DFT results

When the reaction HCHO* → CH2* + O* on Mo(110) precovered with 2.3 acac per nm² (1.75 nm² cell, acac: acetylacetonate) is calculated with harmonic transition-state theory on rev-vdW-DF2 (remark: this method missed its lab check on clean surfaces' barriers; the layer has a lower arrangement that the search missed; any barrier to entering the layer is left out), the log10 of the reaction probability per collision from the gas (300 °C, if the layer doesn't block it) is 0.0.